[rev-vdW-DF2] Ta(NH2)Cp adsorbed on N-terminated ε-TaN(10-11): shortest Ta–N bond length between adsorbate and surface = 2.07 Å, shortest bond from adsorbate Ta to surface Ta = 2.82 Å, shortest C–Ta bond length between adsorbate and surface = 2.65 Å, shortest N–Ta bond length between adsorbate and surface = 2.27 Å, r_max(Ta–C), adsorbate-internal bonds = 2.42 Å, maximum C-C bond length within the adsorbate = 1.46 Å